Calculations on quaternary Heusler CrFeCoGe (F-43m) with MACE-MPA-0 (machine-learned potential) (remark: without LO-TO splitting) yield a maximum zone-center phonon frequency (no LO-TO splitting) of 221 cm⁻¹.
Calculations on C28H26Ge2 (P-1) with PBEsol+D3(BJ) yield an electron effective mass m* of 3.25 m0.
Calculations on SrMnSn (P4/nmm) (at 1 GPa) with HSE06 hybrid DFT yield a calculated energy band gap of 0.22 eV.
With r2SCAN meta-GGA, we obtain for Mo3RuIrPt (Amm2) ([001] axis strained uniaxially by +1.2%) a maximum first-shell Pt–neighbour separation r_max of 2.872 angstrom and an average transverse strain of -0.352 %.
Calculations on Y2NiAl4Ge2 (I4/mmm) ((110)-plane biaxial strain: -3.6%) with DFT (PBEsol) yield a volume of 17.1 Å^3/atom.
Calculations on Cd3STe2 (Imm2) (ε_biax = -3% in the (001) plane, all other strains zero) with SevenNet-l3i5 (machine-learned potential) yield a strain energy of 16.18 meV per atom and an average in-plane stress (tensile positive) of -2.832 GPa.
Calculations on TaMoSi2C4 (P3m1) with HSE06 hybrid DFT yield a near-Fermi-level density of states (DOS, window half-width ≈ 0.2 eV) of 0.299 states/eV per atom.
With rev-vdW-DF2, we obtain for GaSeCl (Pmmn) a volume of 22.7 Å^3/atom.
With MACE-MPA-0+D3(BJ) (machine-learned potential), we obtain for YGaSe3 (Pnma) (remark: without LO-TO splitting) a maximum zone-center phonon frequency (no LO-TO splitting) of 208 cm⁻¹.
Calculations on TiCo2Ni (I-4m2) with r2SCAN meta-GGA (remark: doubtful) yield a ΔEf of -0.25 eV/atom.
Calculations on Pb3MoO6 (C2/m) (-2% biaxial strain in the (001) plane) with DFT (PBEsol) yield an electron effective mass m* of 0.61 m0.
With r2SCAN meta-GGA, we obtain for Fe2Co2Al3Si (P4/mmm) (P4/mmm order with 8% unlike pairs) (remark: doubtful: the run may have ended in a false, metastable or unconverged electronic or spin state) a spin polarization near the Fermi level of 23.44 %.
Calculations on GaCoF6 (R-3) with r2SCAN meta-GGA yield a near-Fermi-level density of states (DOS, window half-width ≈ 0.2 eV) of 0.647 states/eV per atom, a spin polarization near the Fermi level of -100 % and a maximum local spin moment of 3.247 μ_B.
Calculations on AgCrP2S6 (silver chromium thiophosphate) (P2/c) ([001] axis strained uniaxially by +2.4%) with r2SCAN+rVV10 (remark: not the ground state) yield a net spin moment of 0.30 μ_B/atom.
Calculations on FeCo2B4 (Immm) with r2SCAN meta-GGA yield a volume of 7.6 Å^3/atom.
Calculations on Ti7Mo (P4/mmm) with r2SCAN meta-GGA yield a volume of 16.9 Å^3/atom.
Calculations on Fe3B (I-42m) (-1.5% biaxial strain in the (001) plane) with DFT (PBEsol) yield a volume of 9.0 Å^3/atom.
Calculations on an atomically thin sheet of HfSn2S6 (biaxially strained in plane by +4.8%) with HSE06@PBE yield an E_vac − E_VBM of 7.39 eV.
Calculations on Li2MgCoN2 (R3m) with HSE06 hybrid DFT (remark: not the ground state) yield a maximum local spin moment of 2.498 μ_B.
Calculations on Ga2Te2ClBr (P-1) (ordered, space group P-1, 50% unlike pairs) with r2SCANh (remark: doubtful: it includes the strain energy of another functional's geometry) yield an energy per atom referenced to the Cm atomic arrangement of 0.162 meV per atom.
With HSE06 hybrid DFT, we obtain for MgHg2ZnTe4 (P-4m2) an electron effective mass m* of 0.08 m0.
With SOGGA11, we obtain for SnPt2S2Se4 (P3m1) ([0001] axis strained uniaxially by +1.5%) (remark: doubtful: the gap is so narrow that the bands may be crossed or inverted) a calculated minimum direct band gap of 0.959 eV.
With DFT (PBEsol), we obtain for Fe3Co3Pt2Ni2 (P4mm) a net spin moment of 1.55 μ_B/atom.
With HSE06 hybrid DFT, we obtain for A15 V3Au (Pm-3n) (-1% uniaxial strain along [110]) a near-Fermi-level density of states (DOS, window half-width ≈ 0.2 eV) of 0.594 states/eV per atom.